[HSE06 hybrid DFT] CdSi(As0.893P0.107)2 (space group I-42d), chemically disordered alloy: calculated band-gap energy = 1.57 eV
[HSE06 hybrid DFT] In6W0.25Te0.75O12 (space group R-3), chemically disordered alloy: calculated band-gap energy = 3.04 eV
[HSE06 hybrid DFT] Ag0.733Cu0.267GaO2 (space group R-3m), chemically disordered alloy: calculated band-gap energy = 2.04 eV
[HSE06 hybrid DFT] La2NiPt0.5Mn0.5O6 (space group P21/c), random alloy: calculated band-gap energy = 2.86 eV
[HSE06 hybrid DFT] Mg(Ta0.643Bi0.357)2O6 (space group P42/mnm), chemically disordered alloy: calculated band-gap energy = 2.64 eV
[HSE06 hybrid DFT] Y0.875Bi0.125VO4 (space group I41/amd), chemically disordered alloy: calculated band-gap energy = 4.25 eV
[r2SCAN meta-GGA] In5Bi (space group R32): calculated band-gap energy = 0.00 eV
[HSE06 hybrid DFT] CdZnSe (Cd fraction 0.636) (space group P63mc), chemically disordered alloy: calculated band-gap energy = 1.83 eV
[HSE06 hybrid DFT] ZnSn(Sb0.25P0.75)2 (space group I-42d), chemically disordered alloy: calculated band-gap energy = 1.11 eV
[HSE06 hybrid DFT] SrHf0.125Sn0.875O3 (space group I4/mcm), chemically disordered alloy (remark: The cell didn't keep the structure that is given, since the atoms of one kind of site moved 0.32 Å together, so its values are those of a distorted form): calculated band-gap energy = 3.89 eV
[HSE06 hybrid DFT] (La0.875Gd0.125)2O3 (space group P-3m1), chemically disordered alloy: calculated band-gap energy = 5.30 eV
[HSE06 hybrid DFT] Cu0.5Ag0.5CrSe2 (space group R3m), chemically disordered alloy: calculated band-gap energy = 1.08 eV
[HSE06 hybrid DFT] CdTeS (S fraction 0.114) (space group F-43m), chemically disordered alloy: calculated band-gap energy = 1.52 eV
[HSE06 hybrid DFT] MgTeSe (Se fraction 0.25) (space group P63mc), chemically disordered alloy: calculated band-gap energy = 3.16 eV
[r2SCAN meta-GGA] La11V4O26 (space group P-1): calculated band-gap energy = 0.00 eV
[HSE06 hybrid DFT] Ca2Ge0.25Si0.75O4 (space group Pnma), chemically disordered alloy: calculated band-gap energy = 5.76 eV
[HSE06 hybrid DFT] B0.927Ga0.073As (space group F-43m), random alloy: calculated band-gap energy = 1.75 eV
[HSE06 hybrid DFT] V1.875Mn0.125O5 (space group Pmmn), random alloy: calculated band-gap energy = 2.76 eV
[r2SCAN+rVV10] AgCuCdSiTe4 (space group I-4): calculated band-gap energy = 0.65 eV
[HSE06 hybrid DFT] Mo0.75Ru0.25S2 (space group R3m), chemically disordered alloy: calculated band-gap energy = 0.64 eV
[HSE06 hybrid DFT] LaTi0.75Cr0.25O3 (space group Pnma), chemically disordered alloy: calculated band-gap energy = 1.99 eV
[HSE06 hybrid DFT] SnSe1.741Te0.259 (space group P-3m1), random alloy: calculated band-gap energy = 0.94 eV
[HSE06 hybrid DFT] Ge0.75Cd0.25Se (space group Pnma), chemically disordered alloy (remark: The cell didn't keep the structure that is given, since its atoms moved up to 2.6 Å from their sites and it was strained by 11%, so its values are those of a distorted form): calculated band-gap energy = 1.42 eV
[HSE06 hybrid DFT] Zn2V1.5P0.5O7 (space group C2/m), chemically disordered alloy: calculated band-gap energy = 3.82 eV
[r2SCAN meta-GGA] MgZrN2 (space group I41/amd): calculated band-gap energy = 1.01 eV
[HSE06 hybrid DFT] Cd0.25Mg0.75SiAs2 (space group I-42d), random alloy: calculated band-gap energy = 1.79 eV
[r2SCAN+U] beta-MnTe2O5: calculated band-gap energy = 2.19 eV
[HSE06 hybrid DFT] AlP0.754As0.246 (space group F-43m), random alloy: calculated band-gap energy = 2.20 eV
[r2SCAN+rVV10] Ca2LaRu (space group Cmcm): calculated band-gap energy = 0.00 eV
[HSE06 hybrid DFT] BaSi0.25Ge0.75O3 (space group P212121), chemically disordered alloy: calculated band-gap energy = 5.57 eV
[r2SCAN+rVV10] In2ZrI6 (space group R-3): calculated band-gap energy = 1.53 eV
[HSE06 hybrid DFT] LaV0.125Sc0.875O3 (space group Pnma), chemically disordered alloy: calculated band-gap energy = 3.05 eV